crystal, symmetry, case, theory, remark, result
rhombohedral YOF, R-3m, Ir on Y's site, HSE06, -, emission width at 300 K (electron capture at charge 0) 0.77 eV
HfO2, Pca21, Co on Hf's site, HSE06, this method missed its lab check on levels, emission width at 300 K (electron capture at charge -1) 0.74 eV